DFT results

According to PBEsol+DMFT, LaMnO6Sb in P312, no. 149 has a maximum dynamically screened moment of a d shell in the paramagnetic state of 2.962 Bohr magnetons and a maximum equal-time d-shell moment of 3.161 Bohr magnetons. According to LAK, NbW in Cmmm, no. 65 (under an applied pressure of 10 GPa) has a density of electronic states g(E) within roughly 0.2 eV on either side of the Fermi level of 0.698 states/eV per atom, a mean carrier speed at the Fermi energy of 6.804 10⁵ m/s, an isotropically averaged Drude plasma energy of 7.949 eV and a ρ × λ (directional average) of 6.698 10⁻¹⁶ Ω m². According to r²SCAN, In4AlN5 in I-4m2 has a hole eff. mass (directional harmonic avg.) of 0.152 mₑ. At the HSE06+BSE level, LaLu3O6 in R3, no. 146 shows a n_BSE(589 nm) of 2.092. At the r²SCAN level, Ag2AlCu in I4/mmm, no. 139 (in the CuAg2In lattice) shows a mean NN distance of 2.852 Å and an average Al-site bond length (12 nearest neighbors) of 2.880 Å. According to N12, CaPb2F6 in Immm has a conduction-band effective mass of 0.79 mₑ. According to SevenNet-0 (machine-learned potential), Hf2N3Y in P-3m1, no. 164 (ε = +2% along [0001], all other strain components zero) has a softest optical mode frequency at q = 0 (negative if unstable) of 77.25 cm-1. At the HSE level, ZrGaSe in P4/nmm shows a formation enthalpy of -1.08 eV per atom. According to GGA-PBEsol, Al7NP6 in I-4m2 has a stiffness matrix element C13 of 72.78 GPa, a stiffness matrix element C33 of 124.4 GPa, a stiffness matrix element C44 of 60.99 GPa, a VRH Poisson's ratio of 0.281, an estimated Vickers hardness (empirical correlation) of 7.374 GPa and a polycrystalline P-wave velocity of 8.041 km/s. According to G0W0+BSE, Li7TaO6 in R3 has a binding energy Eb of the lowest-energy direct exciton of 1.912 eV, an excitation energy of the lowest-lying bright excitonic state of 5.297 eV and a n_BSE(589 nm) of 1.900. At the GGA-PBEsol level, MgN2Ta in R-3m, no. 166 shows a bulk modulus B0 of 231 GPa. At the GGA-PBEsol level, GaPdSc in P-6m2, no. 187 shows a room-temperature resistivity of 50.2 micro-ohm cm.